First-principles data

low-density a-InGaZnO<sub>4</sub> (ρ = 4.75 g/cm³), O atom (of those within 4 Å) whose 1s level changes most at an O vacancy (charge 0) by r²SCAN (remark: such values missed their lab check; a learned potential made the glass; some sites aren't minima in HSE06; some sites include a lasting rearrangement of the glass) => 30-site mean of the magnitude of C_Q = eQV_zz/h for O-17 4.54 MHz, lowest absolute value of C_Q(¹⁷O) across 30 sites 2.64 MHz, 30-site maximum of the magnitude of C_Q = eQV_zz/h for O-17 6.23 MHz, site-to-site variation in the absolute ¹⁷O quadrupole coupling constant C_Q (1σ, 30 sites) 0.96 MHz, ¹⁷O NMR quadrupolar coupling magnitude abs(C_Q), averaged over the 5 sites with 2 O–In and 1 O–Ga bonds each 4.91 MHz, ¹⁷O NMR quadrupolar coupling magnitude abs(C_Q), averaged over the 5 sites with 2 O–In and 1 O–Zn bonds each 4.72 MHz
amorphous oxide of In and Zn in the atomic ratio 1:3, hydroxyl's O at interstitial H (charge -1; with two electrons trapped on metals) by LAK on r2SCAN geometries (remark: such values missed their lab check; a learned potential made the glass; most sites may ionize in a larger cell; some sites include a lasting rearrangement of the glass; most sites are probably less stable than at charge +1) => 16-site mean of the magnitude of C_Q = eQV_zz/h for O-17 5.07 MHz, lowest absolute value of C_Q(¹⁷O) across 16 sites 2.06 MHz, 16-site maximum of the magnitude of C_Q = eQV_zz/h for O-17 6.72 MHz, site-to-site variation in the absolute ¹⁷O quadrupole coupling constant C_Q (1σ, 16 sites) 1.31 MHz, ¹⁷O NMR quadrupolar coupling magnitude abs(C_Q), averaged over the 8 sites with 1 O–In and 2 O–Zn bonds each 5.02 MHz, size of the quadrupole coupling C_Q of ¹⁷O (mean over the 3 sites where it's bonded to 3 Zn) 4.77 MHz
In-Ga-Zn oxide (amorphous, 1:1:4 metal atomic ratio), O atom (of those within 4 Å) whose 1s level changes most at an O vacancy holding one H (charge -1; with two electrons trapped on metals) by HSE06 on r2SCAN geometries (remark: such values missed their lab check; a learned potential made the glass; most sites may ionize in a larger cell; some sites include a lasting rearrangement of the glass; most sites are probably less stable than at charge +1) => 12-site mean of the magnitude of C_Q = eQV_zz/h for O-17 3.13 MHz, lowest absolute value of C_Q(¹⁷O) across 12 sites 1.09 MHz, 12-site maximum of the magnitude of C_Q = eQV_zz/h for O-17 5.32 MHz, site-to-site variation in the absolute ¹⁷O quadrupole coupling constant C_Q (1σ, 12 sites) 1.16 MHz
amorphous oxide of In and Ga in the atomic ratio 1:2, hydroxyl's O at interstitial H (charge +1) by HSE06 on r2SCAN geometries (remark: such values missed their lab check; a learned potential made the glass; some sites include a lasting rearrangement of the glass) => 8-site mean of the magnitude of C_Q = eQV_zz/h for O-17 5.54 MHz, lowest absolute value of C_Q(¹⁷O) across 8 sites 4.26 MHz, 8-site maximum of the magnitude of C_Q = eQV_zz/h for O-17 6.81 MHz, site-to-site variation in the absolute ¹⁷O quadrupole coupling constant C_Q (1σ, 8 sites) 0.94 MHz
In-Ga-Zn oxide (amorphous, 3:1:2 metal atomic ratio), O atom (of those within 4 Å) whose 1s level changes most at an O vacancy holding one H (charge +1) by r²SCAN (remark: such values missed their lab check; a learned potential made the glass; some sites aren't minima in HSE06; some sites include a lasting rearrangement of the glass) => 19-site mean of the magnitude of C_Q = eQV_zz/h for O-17 3.93 MHz, lowest absolute value of C_Q(¹⁷O) across 19 sites 1.23 MHz, 19-site maximum of the magnitude of C_Q = eQV_zz/h for O-17 5.61 MHz, site-to-site variation in the absolute ¹⁷O quadrupole coupling constant C_Q (1σ, 19 sites) 1.17 MHz
In-Ga-Zn oxide (amorphous, 1:3:2 metal atomic ratio), hydroxyl's O at interstitial H (charge +1) by LAK on r2SCAN geometries (remark: such values missed their lab check; a learned potential made the glass) => 21-site mean of the magnitude of C_Q = eQV_zz/h for O-17 5.83 MHz, lowest absolute value of C_Q(¹⁷O) across 21 sites 3.07 MHz, 21-site maximum of the magnitude of C_Q = eQV_zz/h for O-17 7.11 MHz, site-to-site variation in the absolute ¹⁷O quadrupole coupling constant C_Q (1σ, 21 sites) 1.14 MHz, ¹⁷O NMR quadrupolar coupling magnitude abs(C_Q), averaged over the 4 sites with 1 O–In and 1 O–Ga bonds each 6.00 MHz, size of the quadrupole coupling C_Q of ¹⁷O (mean over the 3 sites where it's bonded to 1 In, 1 Ga and 1 Zn) 5.99 MHz
amorphous In-Ga-Zn oxide (In:Ga:Zn = 1:1:2), O atom (of those within 4 Å) whose 1s level changes most at interstitial H (charge -1) by r²SCAN (remark: such values missed their lab check; a learned potential made the glass; some sites include a lasting rearrangement of the glass; most sites probably have a lower form) => 21-site mean of the magnitude of C_Q = eQV_zz/h for O-17 2.99 MHz, lowest absolute value of C_Q(¹⁷O) across 21 sites 1.11 MHz, 21-site maximum of the magnitude of C_Q = eQV_zz/h for O-17 4.85 MHz, site-to-site variation in the absolute ¹⁷O quadrupole coupling constant C_Q (1σ, 21 sites) 0.92 MHz, ¹⁷O NMR quadrupolar coupling magnitude abs(C_Q), averaged over the 5 sites with 2 O–In and 2 O–Zn bonds each 2.57 MHz, size of the quadrupole coupling C_Q of ¹⁷O (mean over the 4 sites where it's bonded to 1 In, 1 Ga and 2 Zn) 2.96 MHz
In-Ga-Zn oxide (amorphous, 1:3:6 metal atomic ratio), O atom (of those within 4 Å) whose 1s level changes most at an O vacancy (charge 0) by LAK on r2SCAN geometries (remark: such values missed their lab check; a learned potential made the glass; some sites may ionize in a larger cell; some sites include a lasting rearrangement of the glass) => 17-site mean of the magnitude of C_Q = eQV_zz/h for O-17 3.73 MHz, lowest absolute value of C_Q(¹⁷O) across 17 sites 1.78 MHz, 17-site maximum of the magnitude of C_Q = eQV_zz/h for O-17 5.37 MHz, site-to-site variation in the absolute ¹⁷O quadrupole coupling constant C_Q (1σ, 17 sites) 1.14 MHz, ¹⁷O NMR quadrupolar coupling magnitude abs(C_Q), averaged over the 3 sites with 2 O–Ga and 1 O–Zn bonds each 4.74 MHz, ¹⁷O NMR quadrupolar coupling magnitude abs(C_Q), averaged over the 6 sites with 1 O–Ga and 3 O–Zn bonds each 3.21 MHz